Simulation summary

ZrI4 adsorbed on Si-terminated ZrSi2(021) (axes c < a < b) / rev-vdW-DF2 (remark: some starts fell apart, so it may be short-lived) / closest Zr(ads)–Si(surf) contact 2.73 Å / shortest adsorbate-surface Zr-Zr bond length 3.39 Å / closest I(ads)–Si(surf) contact 2.68 Å / closest I(ads)–Zr(surf) contact 3.08 Å / longest Zr-I bond length in the adsorbate 3.13 Å
Zr(NMe2)4 adsorbed on bare C54-TiSi2(001), associative (non-dissociative) adsorption at 0.64 nm⁻² / r²SCAN+rVV10 (remark: the thin slab distorts; the surface is metastable, as it has a lower form; a bond of the surface opens) / shortest bond length between an Zr atom of the adsorbate and an Si atom of the surface 2.69 Å / shortest bond length between an N atom of the adsorbate and an Ti atom of the surface 2.18 Å / largest Zr-N bond length change upon adsorption 0.221 Å / largest C-N bond length change upon adsorption 0.037 Å / largest C-H bond length change upon adsorption -0.013 Å